We ran PW91 on a neutral $\mathrm{V_{Ge}}$ center (site 10 of 15) in ordered Ge$_{0.9375}$Si$_{0.0625}$ [P3m1] (48-atom cell) (remark: doubtful) and found that its M$_{tot}$ per cell is 0.383 μ_B and its maximum spin magnetic moment on a single atom is 0.061 μ_B.
We ran DFT-PBEsol on a neutral $\mathrm{Al_{i}}$ center in wurtzite aluminium nitride (36-atom cell) (remark: doubtful: the moment doesn't fit the electron count, so bands are partly filled on this k-mesh) and found that its M$_{tot}$ per cell is 0.671 μ_B and its maximum spin magnetic moment on a single atom is 0.043 μ_B.
We ran DFT-PBEsol on a neutral $\mathrm{V_{As}}$ center (next to 3 Ga and 1 In) in InGaPAs [P3m1] (32-atom cell) (remark: doubtful) and found that its M$_{tot}$ per cell is 0.003 μ_B and its maximum spin magnetic moment on a single atom is 0.000 μ_B.
We ran AM05 on a neutral $\mathrm{V_{Al}}$ center in ordered Sc$_{0.75}$Al$_{0.25}$N [Cmmm] (32-atom cell) (remark: doubtful: the moment doesn't fit the electron count, so bands are partly filled on this k-mesh) and found that its M$_{tot}$ per cell is 0.787 μ_B and its maximum spin magnetic moment on a single atom is 0.106 μ_B.
When a $\mathrm{Pb_{In}}$ center in CuPt-ordered In$_{0.5}$Ga$_{0.5}$P (1 in 7) is calculated with mBJ, the M$_{tot}$ per cell is 1 μ_B and the maximum spin magnetic moment on a single atom is 0.167 μ_B.
When a neutral $\mathrm{V_{N}}$ center (site 3 of 6) in GaAl$_{2}$N$_{3}$ [Cm] (36-atom cell) is calculated with DFT-PBEsol (remark: doubtful: the moment doesn't fit the electron count, so bands are partly filled on this k-mesh), the M$_{tot}$ per cell is 0.686 μ_B and the maximum spin magnetic moment on a single atom is 0.121 μ_B.
We ran DFT-HSE06 on a $\mathrm{Bi_{Se}}$ center in ordered SnS$_{1.5}$Se$_{0.5}$ [R$\bar{3}$m] (1 in 4) (remark: doubtful) and found that its M$_{tot}$ per cell is 1 μ_B.
When a $\mathrm{In_{Ge}}$ center (next to 2 S and 1 Se) in a sheet of ordered GeS$_{0.5}$Se$_{0.5}$ (1 in 16) is calculated with DFT-PBEsol (remark: doubtful), the M$_{tot}$ per cell is 0.500 μ_B and the maximum spin magnetic moment on a single atom is 0.086 μ_B.
When Ca substituting for Sc in LuScSi2O7 [C2] (1 in 4) is calculated with RPBE, the M$_{tot}$ per cell is 0.998 μ_B and the maximum spin magnetic moment on a single atom is 0.121 μ_B.
When a $\mathrm{P_{S}}$ center in rock-salt strontium monosulfide (1 in 27) is calculated with DFT-r2SCAN, the M$_{tot}$ per cell is 1 μ_B.
We ran DFT-PBE on O substituting for P (next to 1 B) in Al3B2P2As3 [R3m] (1 in 6) (remark: doubtful) and found that its M$_{tot}$ per cell is 0.248 μ_B and its maximum spin magnetic moment on a single atom is 0.010 μ_B.
We ran DFT-PBE on a neutral $\mathrm{V_{Al}}$ center (next to 4 As) in ordered AlAs$_{0.5}$Sb$_{0.5}$ [P$\bar{4}$m2] (32-atom cell) (remark: doubtful) and found that its M$_{tot}$ per cell is 0.200 μ_B and its maximum spin magnetic moment on a single atom is 0.018 μ_B.
We ran DFT-PBE on a neutral Sc vacancy in ScAlN2 [P-4m2] (32-atom cell) and found that its M$_{tot}$ per cell is 3 μ_B and its maximum spin magnetic moment on a single atom is 0.219 μ_B.
We ran DFT-PBEsol on a neutral $\mathrm{V_{Ge}}$ center in ordered Ge$_{1.5}$Si$_{1.5}$N$_{4}$ [P$\bar{6}$] (28-atom cell) (remark: doubtful: the moment doesn't fit the electron count, so bands are partly filled on this k-mesh) and found that its M$_{tot}$ per cell is 3.185 μ_B and its maximum spin magnetic moment on a single atom is 0.527 μ_B.
When a $\mathrm{N_{O}}$ center (site 2 of 6) in MgCdZn$_{6}$O$_{8}$ [Cm] (1 in 16) is calculated with PBE+D3(BJ), the M$_{tot}$ per cell is 1 μ_B and the maximum spin magnetic moment on a single atom is 0.546 μ_B.
We ran DFT-PBE on a neutral $\mathrm{Al_{P}}$ center in ordered Al$_{0.25}$Ga$_{0.75}$P [P$\bar{4}$3m] (32-atom cell) (remark: doubtful: the moment doesn't fit the electron count, so bands are partly filled on this k-mesh) and found that its M$_{tot}$ per cell is 0.883 μ_B and its maximum spin magnetic moment on a single atom is 0.088 μ_B.
We ran DFT-PBE on a neutral As vacancy (next to 3 Al and 1 In) in In4Al3P5As2 [Cm] (42-atom cell) (remark: doubtful) and found that its M$_{tot}$ per cell is 0.000 μ_B and its maximum spin magnetic moment on a single atom is 0.000 μ_B.
When V substituting for Ti in rhombohedral BaTiO3 [R3m] (under -3% of biaxial strain in the (0001) plane, 1 in 7) is calculated with DFT-PBEsol, the M$_{tot}$ per cell is 0.924 μ_B and the maximum spin magnetic moment on a single atom is 0.479 μ_B.
When a neutral $\mathrm{In_{Se}}$ center (site 1 of 3) in In$_{3}$GaSe$_{3}$S [P3m1] (32-atom cell) is calculated with PBE+D3 (remark: doubtful), the M$_{tot}$ per cell is 0.333 μ_B and the maximum spin magnetic moment on a single atom is 0.036 μ_B.
When a $\mathrm{Bi_{Te}}$ center (site 1 of 2) in In$_{3}$GaTe$_{2}$Se$_{2}$ [P3m1] (1 in 8) is calculated with DFT-HSE06 (remark: doubtful), the M$_{tot}$ per cell is 0.000 μ_B and the maximum spin magnetic moment on a single atom is 0.000 μ_B.
When a $\mathrm{P_{O}}$ center in a sheet of H$_{2}$CdO$_{2}$ (12.5% P) is calculated with DFT (LDA) (remark: doubtful), the M$_{tot}$ per cell is 0.373 μ_B and the maximum spin magnetic moment on a single atom is 0.109 μ_B.
We ran DFT-PBE on a neutral $\mathrm{V_{Cl}}$ center (2-fold site) in ZrCl$_{4}$ (zirconium chloride) [P2/c] (30-atom cell) and found that its M$_{tot}$ per cell is 1 μ_B and its maximum spin magnetic moment on a single atom is 0.316 μ_B.
We ran DFT-PBE on a $\mathrm{Cd_{Mn}}$ center in MnS (manganous sulfide) [R$\bar{3}$m] (1 in 14) and found that its M$_{tot}$ per cell is 5 μ_B and its maximum spin magnetic moment on a single atom is 4.074 μ_B.
When a neutral $\mathrm{V_{Sb}}$ center in AlSb (aluminium antimonide) [F$\bar{4}$3m] (32-atom cell) is calculated with DFT-PBEsol (remark: doubtful), the M$_{tot}$ per cell is 0.001 μ_B and the maximum spin magnetic moment on a single atom is 0.000 μ_B.
When a vanadium substitutional on Hf (site 2 of 2) in ordered Hf$_{0.75}$Zr$_{0.25}$Se$_{2}$ [P2/m] (1 in 6) is calculated with PBE+D3(BJ) (remark: doubtful: the moment doesn't fit the electron count, so bands are partly filled on this k-mesh), the M$_{tot}$ per cell is 1.232 μ_B and the maximum spin magnetic moment on a single atom is 1.281 μ_B.
When a $\mathrm{Ru_{Co}}$ center in Co (cobalt metal) [Fm$\bar{3}$m] (1 in 27) is calculated with DFT-PBE (remark: doubtful), the M$_{tot}$ per cell is 40.34 μ_B.
When a $\mathrm{Ga_{C}}$ center in lonsdaleite (carbon) [P6$_{3}$/mmc] (1 in 72) is calculated with DFT-PBEsol (remark: doubtful), the M$_{tot}$ per cell is 0.106 μ_B and the maximum spin magnetic moment on a single atom is 0.009 μ_B.
We ran PBEsol+D3(BJ) on a $\mathrm{Si_{Sb}}$ center (site 1 of 2) in GaAl$_{4}$As$_{3}$Sb$_{2}$ [Cm] (1 in 6) (remark: doubtful) and found that its M$_{tot}$ per cell is 0.000 μ_B and its maximum spin magnetic moment on a single atom is 0.000 μ_B.
When a $\mathrm{Au_{Sn}}$ center (3-fold site) in Sn$_{2}$SiS$_{4}$ [P2$_{1}$/c] (1 in 8) is calculated with r2SCAN+rVV10, the M$_{tot}$ per cell is 1 μ_B and the maximum spin magnetic moment on a single atom is 0.271 μ_B.
When a $\mathrm{Hf_{La}}$ center in La$_{2}$O$_{2}$Se (lanthanum oxyselenide) [P$\bar{3}$m1] (1 in 12) is calculated with DFT-PBEsol (remark: doubtful), the M$_{tot}$ per cell is 0.332 μ_B and the maximum spin magnetic moment on a single atom is 0.011 μ_B.
We ran DFT-PBEsol on a $\mathrm{Bi_{Ge}}$ center in ordered Ge$_{0.5}$Si$_{0.5}$O$_{2}$ [Cmmm] (1 in 4) (remark: doubtful) and found that its M$_{tot}$ per cell is 0.372 μ_B and its maximum spin magnetic moment on a single atom is 0.095 μ_B.
We ran DFT-PBEsol on As substituting for Ge (site 4 of 4) in SnGeSi [P3m1] (8.33% As) (remark: doubtful) and found that its M$_{tot}$ per cell is 0.321 μ_B and its maximum spin magnetic moment on a single atom is 0.011 μ_B.